* InGaZnO4 in the amorphous phase, O atom (bonded to 2 In and 1 Ga; 3.37 Å from the defect) at interstitial H (charge -1; as a hydroxyl; nearest metals Ga at 2.7 Å, In at 2.8 Å, In at 2.8 Å, Zn at 2.9 Å and In at 2.9 Å): LAK on r2SCAN geometries (remark: such values missed their lab check; a learned potential made the glass; it may ionize in a larger cell; metals trap two of the electrons, and in HSE06 such forms are almost never as stable as charge +1) quadrupole coupling C_Q of ¹⁷O 4.24 MHz